Computed values

[LAK ΔSCF on r2SCAN geometries] amorphous indium gallium zinc oxide with an atomic ratio of In:Ga:Zn = 2:1:3, O atom (neighbours Zn at 1.91 Å (which has 4 O), In at 2.06 Å (5 O), In at 2.14 Å (4 O); 3.15 Å from the defect) at an O vacancy (charge 0; the missing O was bonded to 1 In and 3 Zn; nearest metals In at 1.4 Å, Zn at 1.9 Å, Zn at 2.0 Å, Zn at 2.2 Å and Zn at 3.2 Å) (remark: not checked against measurements; a learned potential made the glass): O 1s binding energy relative to the average for oxygen in the defect-free film = -0.34 eV